Y$_7$AsP$_5$ (Cmcm, no. 63) by DFT (r2SCAN) -> n(Y 4d) per atom summed over filled states 2.0, n(As 4s) per atom summed over filled states 1.6, normalized first moment of the occupied As 4s projected density of states about E$_F$ -11.22 eV, n(As 4p) per atom summed over filled states 4.0, normalized first moment of the occupied As 4p projected density of states about E$_F$ -3.16 eV, n(P 3p) per atom summed over filled states 4.0